DFT results

compound	case	theory	remark	result
a shorted capacitor of polar (Pca21) Hf0.5Zr0.5O2 (001) between Mo(110) electrodes	8 cation planes thick, ordered alloy, bcc Mo strained to fit the film, abrupt single-domain model, polarization counted from cubic fluorite, with 1/2 O added and 1/2 H added for each outermost cation at its top interface, polarized away from the top interface, at the interface that the polarization points toward	r2SCAN+rVV10	not checked against measurements; the film reconstructed here	areal density of contacts from the film's O to the electrode's Mo 11.4 per nm²; shortest length of contacts from the film's O to the electrode's Mo 2.11 Å; mean length of contacts from the film's O to the electrode's Mo 2.17 Å; areal density of contacts from the film's Hf to the electrode's Mo 13.9 per nm²; shortest length of contacts from the film's Hf to the electrode's Mo 2.78 Å; mean length of contacts from the film's Hf to the electrode's Mo 3.28 Å
short-circuited Mo(110)/HfO2(100)/Mo(110) capacitor with a tetragonal (P42/nmc) film	8 cation planes thick, clamped to the polar phase's lattice, pseudocubic indices, fourfold axis in the plane along the polar phase's long axis, bcc Mo strained to fit the film, abrupt single-domain model, at the wider of its two interfaces	r2SCAN+rVV10	not checked against measurements; the film reconstructed here	areal density of contacts from the film's O to the electrode's Mo 16.6 per nm²; shortest length of contacts from the film's O to the electrode's Mo 2.11 Å; mean length of contacts from the film's O to the electrode's Mo 2.18 Å; areal density of contacts from the film's Hf to the electrode's Mo 29.3 per nm²; shortest length of contacts from the film's Hf to the electrode's Mo 2.89 Å; mean length of contacts from the film's Hf to the electrode's Mo 3.35 Å
a shorted capacitor of polar (Pca21) ZrO2 (111) between Mo-ended MoN(0001) electrodes	6 cation planes thick, NiAs-type MoN strained to fit the film, abrupt single-domain model, polarization counted from cubic fluorite, at the interface that the polarization points away from	r2SCAN+rVV10	not checked against measurements; the film became distorted at an interface	areal density of contacts from the film's O to the electrode's Mo 15.3 per nm²; shortest length of contacts from the film's O to the electrode's Mo 2.02 Å; mean length of contacts from the film's O to the electrode's Mo 2.20 Å; areal density of contacts from the film's Zr to the electrode's Mo 30.6 per nm²; shortest length of contacts from the film's Zr to the electrode's Mo 2.97 Å; mean length of contacts from the film's Zr to the electrode's Mo 3.36 Å
a shorted capacitor of polar (Pca21) ZrO2 (111) between Mo(111) electrodes	6 cation planes thick, bcc Mo strained to fit the film, abrupt single-domain model, polarization counted from cubic fluorite, at the interface that the polarization points toward	r2SCAN+rVV10	not checked against measurements; the electrode is strained by up to 6.8%	areal density of contacts from the film's O to the electrode's Mo 6.6 per nm²; shortest length of contacts from the film's O to the electrode's Mo 2.01 Å; mean length of contacts from the film's O to the electrode's Mo 2.04 Å; areal density of contacts from the film's Zr to the electrode's Mo 26.3 per nm²; shortest length of contacts from the film's Zr to the electrode's Mo 3.08 Å; mean length of contacts from the film's Zr to the electrode's Mo 3.49 Å